Computed values

Within RPBE at r²SCAN's lattice, P on Si's site next to Y on Hf's site in HfSiO4 [I41/amd] (charge -2, C1 symmetry) is found to have an interatomic distance d_P–O from the defect P, averaged over 3 adjacent O atoms of 1.584 Å.